Simulation summary

Calculations on the interstitially N-doped Σ5 (310)[001] STGB in Al3Sc (AuCu3 type) (solute coverage of 0.95 nm⁻²) with r²SCAN (remark: not checked against measurements) yield an energy of segregation from the same kind of site in bulk Al3Sc to the most stable site (negative if bound) of -1.18 eV.